Relaxed structures from a DFT study of a free-standing (100) film of 6 cation layers cut from β (C2/m) Ga2O3; indexed on a 12.2 × 3.0 × 5.8 Å cell, 2×1 cell, with 5 H2O taken up on each face per 35 Å² cell

They can include metastable forms, forms that only their symmetry keeps from distorting, and reference structures, such as a clean host or a free molecule. Many lattices were held, and may come from another functional. Learned potentials proposed many of the starting structures, and made any amorphous part.

A film (24 Ga, 20 H and 46 O atoms), relaxed in r2SCAN+rVV10:
90
Lattice="6.0842 0 0 0 5.8131 0 0 0 38.7" pbc="T T F"
H 1.362 1.915 7.01
O 5.958 5.134 7.767
H 0.498 0.06 7.876
O 1.474 1.628 7.921
H 5.09 5.51 8.006
H 2.745 0.499 8.521
H 0.71 2.13 8.492
H 2.685 2.547 8.656
H 6.007 3.769 8.803
O 3.55 0.079 8.88
H 4.256 2.924 9.066
H 3.304 4.975 9.11
O 5.858 2.878 9.208
O 3.27 3.108 9.225
H 4.315 1.053 10.189
O 4.509 1.415 11.087
O 1.523 1.678 11.089
Ga 0.044 2.987 11.144
O 1.507 4.296 11.125
Ga 2.955 2.999 11.26
O 4.539 4.123 11.256
Ga 1.506 0.093 12.033
Ga 4.546 5.683 12.206
O 0.015 0.041 13.131
O 2.991 0.028 13.14
O 6.064 2.841 13.141
O 3.019 2.846 13.191
Ga 1.485 2.884 14.21
Ga 4.557 2.875 14.205
O 1.497 4.473 15.143
O 4.55 4.495 15.085
Ga 3.012 5.693 15.061
Ga 6.078 5.704 15.06
O 1.5 1.297 15.217
O 4.55 1.293 15.208
O 3.028 0.114 17.042
O 6.066 0.117 17.047
O 3.03 2.731 17.135
O 6.067 2.733 17.136
Ga 1.506 1.529 17.205
Ga 4.549 1.52 17.204
Ga 3.029 4.337 18.027
Ga 6.069 4.338 18.027
O 1.51 1.381 19.137
O 4.549 1.38 19.136
O 1.507 4.377 19.064
O 4.549 4.378 19.065
Ga 3.03 1.421 20.174
Ga 6.072 1.419 20.171
Ga 1.508 4.227 20.996
Ga 4.552 4.233 21
O 3.032 3.026 21.065
O 6.069 3.024 21.062
O 3.032 5.642 21.157
O 6.066 5.642 21.154
O 1.501 4.465 22.983
O 4.554 4.465 22.997
Ga 3.015 0.067 23.131
Ga 6.078 0.066 23.134
O 1.504 1.292 23.055
O 4.548 1.273 23.119
Ga 1.501 2.879 23.995
Ga 4.56 2.889 24.015
O 3.023 2.929 25.035
O 2.989 5.73 25.05
O 6.081 2.905 25.065
O 0.01 5.744 25.063
Ga 4.535 0.101 25.987
Ga 1.502 5.669 26.141
O 4.521 1.658 26.929
Ga 2.98 2.834 26.993
O 1.551 1.441 27.121
Ga 0.053 2.756 27.062
O 1.496 4.092 27.102
O 4.531 4.373 27.106
H 4.638 4.743 28.018
H 1.903 0.713 28.772
O 5.789 2.631 28.952
O 3.27 3.007 29.008
H 4.286 2.858 29.113
H 5.329 0.919 29.225
O 4.928 0.026 29.374
H 3.195 0.233 29.54
H 2.832 2.264 29.475
H 0.255 3.174 29.539
O 2.271 0.551 29.671
H 5.483 5.389 30.041
H 1.429 5.138 30.396
O 0.765 4.503 30.779
H 1.024 4.351 31.69

A film (24 Ga, 20 H and 46 O atoms), relaxed in r2SCAN+rVV10:
90
Lattice="6.0842 0 0 0 5.8131 0 0 0 39.2" pbc="T T F"
H 4.682 2.111 6.995
O 5.117 1.706 7.748
H 4.429 1.15 8.212
H 0.42 0.754 8.607
H 5.691 2.889 8.937
O 3.636 0.139 9.246
H 2.664 0.276 9.183
O 0.9 0.221 9.26
H 2.042 3.226 9.474
H 0.189 4.275 9.513
O 3.007 3.173 9.638
O 0.215 3.297 9.594
H 3.339 4.096 9.561
H 3.928 0.647 10.043
H 0.994 0.789 10.073
O 1.487 1.579 11.54
O 4.548 1.58 11.519
O 1.519 4.19 11.72
O 4.57 4.19 11.679
Ga 3.044 2.921 11.754
Ga 6.076 2.932 11.767
Ga 1.519 0.011 12.587
Ga 4.568 0.011 12.561
O 3.049 0.044 13.605
O 6.077 0.042 13.613
O 3.039 2.844 13.691
O 6.073 2.845 13.699
Ga 1.516 2.896 14.725
Ga 4.555 2.895 14.735
Ga 3.041 5.718 15.54
Ga 6.081 5.716 15.543
O 1.519 4.506 15.612
O 4.558 4.503 15.623
O 1.519 1.302 15.705
O 4.559 1.3 15.711
O 3.037 0.13 17.537
O 6.082 0.13 17.537
O 3.038 2.742 17.62
O 6.081 2.741 17.619
Ga 1.518 1.53 17.701
Ga 4.56 1.53 17.703
Ga 3.039 4.348 18.509
Ga 6.081 4.348 18.509
O 1.518 4.389 19.547
O 4.56 4.388 19.547
O 1.517 1.398 19.633
O 4.56 1.398 19.633
Ga 3.039 1.438 20.671
Ga 6.081 1.439 20.671
Ga 1.518 4.257 21.477
Ga 4.56 4.258 21.479
O 3.039 3.045 21.56
O 6.08 3.045 21.561
O 3.04 5.656 21.644
O 6.079 5.657 21.644
O 1.518 4.483 23.47
O 4.558 4.481 23.476
Ga 3.036 0.063 23.642
Ga 6.081 0.066 23.639
O 1.518 1.279 23.559
O 4.557 1.277 23.569
Ga 1.521 2.888 24.445
Ga 4.559 2.886 24.456
O 0.002 2.941 25.481
O 3.036 2.942 25.491
O 3.027 5.742 25.578
O 6.083 5.743 25.57
Ga 1.508 5.775 26.62
Ga 4.557 5.775 26.597
Ga 3.031 2.863 27.43
Ga 6.083 2.856 27.415
O 1.504 1.596 27.503
O 4.556 1.596 27.463
O 4.588 4.206 27.644
O 1.526 4.206 27.663
H 5.07 4.998 29.114
H 2.135 5.14 29.144
O 3.062 2.613 29.544
H 2.728 1.691 29.622
O 5.855 2.489 29.592
H 5.877 1.511 29.672
H 4.027 2.559 29.712
O 2.425 5.648 29.941
O 5.161 5.566 29.927
H 3.398 5.512 30.006
H 0.377 2.896 30.251
H 5.64 5.034 30.582
H 1.63 4.644 30.978
O 0.941 4.088 31.442
H 1.37 3.696 32.205

A film (24 Ga, 20 H and 46 O atoms), relaxed in r2SCAN+rVV10:
90
Lattice="6.0842 0 0 0 5.8131 0 0 0 39.2" pbc="T T F"
H 4.054 1.415 7.013
O 3.802 1.27 7.927
H 4.469 0.639 8.311
H 2.444 0.389 8.673
O 5.317 5.23 9.038
H 3.299 2.604 9.17
H 5.878 3.517 9.237
H 0.156 5.548 9.171
O 1.89 5.752 9.342
H 2.29 4.859 9.49
H 1.247 2.92 9.598
O 0.231 2.773 9.703
O 2.75 3.146 9.759
H 4.948 5.068 9.937
H 1.602 1.033 10.692
O 1.494 1.403 11.605
O 4.543 1.682 11.609
Ga 3.099 3.018 11.649
O 4.597 4.333 11.591
Ga 6.026 2.943 11.717
O 1.484 4.116 11.783
Ga 4.55 0.106 12.57
Ga 1.499 5.675 12.722
O 3.057 0.027 13.648
O 3.042 2.863 13.646
O 6.036 0.041 13.661
O 6.07 2.84 13.676
Ga 1.522 2.878 14.696
Ga 4.548 2.886 14.715
O 1.511 4.494 15.592
Ga 3.042 5.699 15.576
Ga 6.063 5.698 15.579
O 1.518 1.301 15.714
O 4.55 1.301 15.728
O 4.552 4.474 15.655
O 3.031 0.121 17.556
O 6.082 0.121 17.555
O 3.034 2.74 17.648
O 6.082 2.738 17.647
Ga 1.517 1.532 17.71
Ga 4.557 1.539 17.714
Ga 3.038 4.345 18.541
Ga 6.08 4.343 18.54
O 1.518 1.382 19.646
O 4.559 1.382 19.644
O 1.516 4.382 19.577
O 4.559 4.381 19.575
Ga 3.039 1.42 20.681
Ga 6.081 1.418 20.68
Ga 1.517 4.225 21.507
Ga 4.561 4.23 21.511
O 3.041 3.025 21.574
O 6.078 3.023 21.573
O 3.041 5.642 21.667
O 6.075 5.642 21.665
O 1.51 4.463 23.494
O 4.562 4.462 23.507
Ga 0.002 0.064 23.645
Ga 3.023 0.066 23.642
O 1.512 1.29 23.567
O 4.556 1.27 23.63
Ga 1.509 2.878 24.507
Ga 4.568 2.886 24.526
O 3.031 2.925 25.547
O 0.004 2.901 25.576
O 0.018 5.738 25.573
O 2.998 5.724 25.56
Ga 4.544 0.092 26.5
Ga 1.51 5.659 26.651
O 4.53 1.651 27.441
Ga 2.988 2.824 27.505
O 1.559 1.432 27.63
Ga 0.062 2.748 27.574
O 1.505 4.083 27.612
O 4.54 4.366 27.619
H 4.651 4.734 28.532
H 1.919 0.696 29.271
O 5.798 2.624 29.463
O 3.278 2.993 29.52
H 4.294 2.847 29.624
H 5.351 0.913 29.744
O 4.95 0.02 29.892
H 3.213 0.219 30.042
H 2.842 2.248 29.983
H 0.264 3.169 30.05
O 2.287 0.531 30.171
H 5.502 5.382 30.56
H 1.45 5.115 30.897
O 0.789 4.482 31.288
H 1.073 4.307 32.187

A film (24 Ga, 20 H and 46 O atoms), relaxed in r2SCAN+rVV10:
90
Lattice="6.0842 0 0 0 5.8131 0 0 0 38.4" pbc="T T F"
H 1.63 4.04 6.978
O 6.081 0.594 7.913
O 1.643 4.229 7.921
H 0.643 5.668 7.993
H 5.202 0.206 8.097
H 2.84 5.221 8.41
H 2.549 3.322 8.563
H 0.543 3.463 8.624
H 0.008 1.927 8.7
O 3.625 5.675 8.829
H 4.122 2.865 8.903
H 3.339 0.771 9.036
O 3.184 2.692 9.128
O 5.946 2.852 9.105
H 4.313 4.725 10.097
O 1.519 1.475 11.042
O 1.519 4.085 11.045
O 4.528 4.344 10.993
O 4.57 1.648 11.124
Ga 0.064 2.776 11.109
Ga 2.973 2.769 11.146
Ga 1.519 5.687 11.957
Ga 4.561 0.091 12.09
O 0.02 5.775 13.042
O 3.015 5.787 13.045
O 3.041 2.873 13.095
O 6.071 2.881 13.079
Ga 1.51 2.878 14.124
Ga 4.561 2.887 14.137
Ga 0.003 5.686 14.973
Ga 3.029 5.686 14.973
O 1.513 1.287 15.117
O 4.56 1.283 15.105
O 1.515 4.467 15.062
O 4.558 4.482 15.054
O 3.037 0.119 16.954
O 6.079 0.119 16.956
O 3.04 2.728 17.036
O 6.077 2.728 17.037
Ga 1.516 1.525 17.113
Ga 4.559 1.516 17.112
Ga 3.038 4.334 17.927
Ga 6.079 4.334 17.928
O 1.517 1.389 19.047
O 4.558 1.388 19.046
O 1.517 4.378 18.963
O 4.558 4.379 18.965
Ga 3.038 1.432 20.084
Ga 6.079 1.431 20.083
Ga 1.517 4.249 20.896
Ga 4.559 4.249 20.898
O 3.038 3.038 20.976
O 6.079 3.037 20.975
O 3.04 5.648 21.059
O 6.078 5.648 21.057
O 1.514 4.479 22.891
O 4.562 4.478 22.899
Ga 3.035 0.068 23.05
O 1.516 1.281 22.955
O 4.56 1.278 22.979
Ga 6.082 0.068 23.051
Ga 1.515 2.879 23.863
Ga 4.566 2.884 23.88
O 0.005 2.905 24.917
O 3.033 2.913 24.9
O 0.004 5.772 24.985
O 3.022 5.761 24.979
Ga 4.552 0.011 25.994
Ga 1.514 5.747 26.035
Ga 3.045 2.913 26.836
O 4.538 1.616 26.929
Ga 0.002 2.873 26.87
O 1.532 1.538 27.009
O 1.518 4.156 27.011
O 4.566 4.234 26.985
H 1.805 0.851 28.518
H 4.678 5.021 28.489
O 5.904 2.701 28.952
O 3.208 2.946 29.036
H 5.13 0.567 29.077
H 4.951 2.88 29.118
H 3.068 0.241 29.315
O 4.658 5.57 29.32
O 2.154 0.632 29.431
H 2.794 2.096 29.363
H 0.327 3.343 29.509
H 2.706 3.633 29.511
H 1.435 5.202 30.16
O 1.299 4.277 30.514
H 1.004 4.36 31.422

A film (24 Ga, 20 H and 46 O atoms), relaxed in r2SCAN+rVV10:
90
Lattice="6.0842 0 0 0 5.8131 0 0 0 38.1" pbc="T T F"
H 1.651 4.033 7.018
O 0.023 0.587 7.953
O 1.665 4.223 7.961
H 0.668 5.661 8.032
H 5.227 0.199 8.134
H 2.863 5.214 8.451
H 2.57 3.316 8.604
H 0.031 1.918 8.742
H 0.563 3.454 8.667
H 4.143 2.858 8.945
O 3.648 5.667 8.871
H 3.364 0.762 9.079
O 5.968 2.843 9.147
O 3.204 2.686 9.171
H 4.333 4.718 10.14
O 4.546 4.337 11.036
O 1.539 1.468 11.085
O 1.537 4.078 11.088
O 4.588 1.641 11.167
Ga 0.084 2.767 11.152
Ga 2.993 2.763 11.189
Ga 1.534 5.68 12
Ga 4.577 0.084 12.134
O 0.001 2.872 13.122
O 3.056 2.864 13.138
O 0.036 5.768 13.086
O 3.031 5.779 13.089
Ga 1.524 2.868 14.167
Ga 4.575 2.879 14.18
Ga 0.017 5.676 15.017
Ga 3.042 5.675 15.017
O 4.574 1.274 15.149
O 1.529 4.458 15.104
O 4.573 4.473 15.098
O 1.527 1.278 15.16
O 0.008 0.11 17
O 3.05 0.11 16.998
O 0.004 2.719 17.082
O 3.051 2.719 17.082
Ga 1.527 1.515 17.157
Ga 4.57 1.508 17.155
Ga 0.006 4.326 17.974
Ga 3.049 4.325 17.973
O 1.528 4.368 19.009
O 4.57 4.37 19.009
O 1.528 1.38 19.09
O 4.57 1.378 19.089
Ga 0.006 1.422 20.126
Ga 3.049 1.422 20.125
Ga 1.528 4.232 20.942
Ga 4.57 4.24 20.943
O 0.004 3.029 21.017
O 3.052 3.028 21.017
O 0.007 5.638 21.1
O 3.05 5.638 21.098
O 1.532 4.47 22.938
O 4.568 4.475 22.949
O 1.53 1.291 22.994
O 4.571 1.276 23.002
Ga 0.016 0.072 23.082
Ga 3.042 0.072 23.08
Ga 1.535 2.881 23.932
Ga 4.567 2.871 23.919
O 0.004 2.887 24.96
O 3.058 2.88 24.978
O 0.03 5.786 25.01
O 3.024 5.799 25.012
Ga 4.567 5.672 25.963
Ga 1.526 0.075 26.099
Ga 0.071 2.994 26.908
Ga 2.982 2.986 26.949
O 4.56 4.115 26.93
O 1.526 1.677 27.011
O 1.526 4.287 27.014
O 4.601 1.418 27.062
H 4.819 1.037 27.956
O 5.947 3.071 28.927
O 3.185 2.914 28.952
H 5.797 4.995 29.015
O 5.513 0.09 29.222
H 5.009 2.899 29.155
H 2.505 2.305 29.435
H 3.041 3.841 29.355
H 0.498 2.443 29.493
H 0.213 0.544 29.643
H 3.934 5.562 29.959
H 2.41 0.101 30.066
O 1.407 1.536 30.138
O 3.055 5.175 30.142
H 1.419 1.724 31.082

A film (24 Ga, 20 H and 46 O atoms), relaxed in r2SCAN+rVV10:
90
Lattice="6.0842 0 0 0 5.8131 0 0 0 38.5" pbc="T T F"
H 4.421 3.883 7.002
O 2.938 0.664 7.742
O 4.533 4.17 7.914
H 3.568 5.745 7.857
H 2.074 0.282 7.988
H 3.768 3.667 8.485
H 5.819 5.283 8.508
H 5.739 3.241 8.643
H 2.983 2.027 8.781
O 0.542 5.694 8.872
H 1.225 2.865 9.048
H 0.298 0.796 9.11
O 0.241 2.677 9.208
O 2.835 2.915 9.194
H 1.293 4.707 10.186
O 4.564 1.467 11.09
Ga 3.101 2.773 11.13
O 4.579 4.086 11.102
O 1.48 4.347 11.087
O 1.511 1.637 11.218
Ga 6.012 2.762 11.245
Ga 4.563 5.684 12.025
Ga 1.518 0.089 12.187
O 3.032 2.877 13.13
O 3.071 5.771 13.119
O 6.048 5.785 13.128
O 6.078 2.871 13.179
Ga 1.527 2.882 14.201
Ga 4.541 2.874 14.198
O 1.52 4.477 15.121
O 4.555 4.46 15.143
Ga 3.047 5.683 15.051
Ga 6.07 5.678 15.052
O 1.522 1.279 15.175
O 4.553 1.284 15.194
O 3.036 0.116 17.032
O 6.083 0.114 17.028
O 0.001 2.722 17.111
O 3.035 2.724 17.112
Ga 1.519 1.512 17.185
Ga 4.559 1.522 17.188
Ga 3.04 4.33 18.002
Ga 6.083 4.329 18
O 1.518 4.374 19.038
O 4.561 4.371 19.036
O 1.519 1.382 19.121
O 4.561 1.383 19.119
Ga 3.04 1.424 20.158
Ga 6.082 1.423 20.157
O 3.041 3.031 21.049
O 6.082 3.03 21.049
Ga 1.519 4.241 20.967
Ga 4.562 4.241 20.97
O 3.043 5.64 21.13
O 6.079 5.64 21.129
O 1.519 1.273 23.024
O 1.517 4.471 22.962
O 4.564 4.47 22.97
Ga 0 0.059 23.121
Ga 3.038 0.06 23.12
O 4.562 1.27 23.051
Ga 1.518 2.871 23.931
Ga 4.569 2.875 23.951
O 0.009 2.897 24.988
O 3.036 2.904 24.97
O 0.006 5.764 25.055
O 3.024 5.753 25.05
Ga 4.555 0.002 26.064
Ga 1.516 5.739 26.105
Ga 0.006 2.865 26.941
Ga 3.048 2.905 26.905
O 4.541 1.608 26.998
O 1.535 1.53 27.08
O 1.521 4.148 27.082
O 4.569 4.225 27.054
H 1.808 0.845 28.587
H 4.68 5.011 28.557
O 5.906 2.691 29.022
H 5.134 0.556 29.145
O 3.214 2.937 29.102
H 4.953 2.872 29.187
H 3.072 0.233 29.382
H 2.803 2.085 29.428
O 4.66 5.559 29.388
O 2.158 0.625 29.499
H 0.33 3.332 29.58
H 2.707 3.621 29.578
H 1.447 5.193 30.224
O 1.315 4.266 30.574
H 1.069 4.341 31.498
